DFT results

At the DFT-PBEsol level, Au5Ni4 (space group I4/mmm) shows a formation energy of 0.09 eV per atom.

At the DFT-PBEsol level, Fe2PdMn2Co4 (space group C2/m) (remark: doubtful) shows a formation energy of 0.06 eV per atom.

At the DFT-r2SCAN level, In3PAsSb (space group Pm) shows a formation energy of -0.30 eV per atom.

At the DFT-HSE06 level, Ti2Mo2N3 (space group I4/mmm) (remark: doubtful: it includes the strain energy of another functional's geometry) shows a formation energy of -1.11 eV per atom.

According to DFT (LDA), MgTaRu2 (space group Fm-3m) (remark: doubtful: it includes the strain energy of another functional's geometry) has a formation energy of -0.29 eV per atom.

At the PET-OMat-S (machine-learned potential) level, AgCuS (space group Pnma) shows a formation energy of -0.11 eV per atom.

At the DFT (LDA) level, VMoNi8 (space group P4/m) (remark: doubtful: it includes the strain energy of another functional's geometry) shows a formation energy of -0.15 eV per atom.

According to DFT-HSE06, CaMg2V2O8 (space group R3m) has a formation energy of -2.64 eV per atom.

At the MACE-MPA-0 (machine-learned potential) level, NaH3Si2O6 (space group Fdd2) shows a formation energy of -2.21 eV per atom.

According to BEEF-vdW, Ca3In3Sn2 (space group Cmcm) (remark: doubtful: it includes the strain energy of another functional's geometry) has a formation energy of -0.39 eV per atom.

According to DFT (LDA), YScNb2O8 (space group I-4) (remark: doubtful: it includes the strain energy of another functional's geometry) has a formation energy of -3.51 eV per atom.

At the DFT-r2SCAN level, ScZr4N5 (space group I4/m) shows a formation energy of -2.02 eV per atom.

At the DFT-PBEsol level, ScCu3Ag2 (space group R3m) shows a formation energy of -0.16 eV per atom.

According to PET-MAD-S 1.6 (machine-learned potential), LaPtGe3 (space group P2/m) has a formation energy of -0.74 eV per atom.

At the TM level, Pd5Te (space group Cmmm) (remark: doubtful: it includes the strain energy of another functional's geometry) shows a formation energy of -0.22 eV per atom.

At the DFT-HSE06 level, Bi2Si2O7 (space group C2/m) shows a formation energy of -2.16 eV per atom.

According to DFT-HSE06, Ba5S4Te (space group Immm) has a formation energy of -2.21 eV per atom.

According to PET-OMat-S (machine-learned potential), LiAgCu4Ga2S8 (space group Amm2) has a formation energy of -0.44 eV per atom.

At the DFT (LDA) level, Zr4Zn6AlSn5 (space group Fmmm) (remark: doubtful: it includes the strain energy of another functional's geometry) shows a formation energy of -0.29 eV per atom.

According to DFT-PBEsol, Nb5Co6Pt (space group Immm) has a formation energy of -0.15 eV per atom.

According to PET-MAD-S 1.6 (machine-learned potential), Na3BaSr2AsSb2 (space group Amm2) has a formation energy of -1.06 eV per atom.

At the DFT-HSE06 level, Ca4Au2Ge (space group R-3m) (remark: doubtful: it includes the strain energy of another functional's geometry) shows a formation energy of -0.62 eV per atom.

At the PET-OMat-S (machine-learned potential) level, MgY2Te4 (space group C2/m) shows a formation energy of -1.27 eV per atom.

At the PET-MAD-S 1.6 (machine-learned potential) level, Hf2GaN (space group P6_3/mmc) shows a formation energy of -1.22 eV per atom.